Formula & Space group & Case & Method & Remark & Mean defect-induced phonon scattering rate at 0.5 THz [ns⁻¹] & Mean defect-induced phonon scattering rate at 1 THz [ns⁻¹] & Mean defect-induced phonon scattering rate at 1.5 THz [ns⁻¹] & Mean defect-induced phonon scattering rate at 2 THz [ns⁻¹] & Mean defect-induced phonon scattering rate at 3 THz [ns⁻¹] & Mean defect-induced phonon scattering rate at 4 THz [ns⁻¹] \\
\hline
ZnInGaO4 & R3m, #160 & substitutional P on the Ga site (P_Ga), ordered structure, +2 charge state, defect concentration 1×10²⁰ cm⁻³, electron-phonon scattering neglected & r2SCAN + T-matrix and Boltzmann transport & this method missed its lab check on dopants that give free carriers; the defect's scattering is probably a little low; the real, disordered material conducts heat much less well & 0.019 & 0.23 & 1.0 & 3.6 & 41 & 47 \\